First-principles data

HSE06 gives YTiCu3Pd3 in Pm (remark: doubtful: the cell and its end members may not have kept one structure) an enthalpy of mixing ΔH<sub>mix</sub> from the Pmm2 end members YTiPd<sub>6</sub> and YTiCu<sub>6</sub> of -45.12 meV atom⁻¹.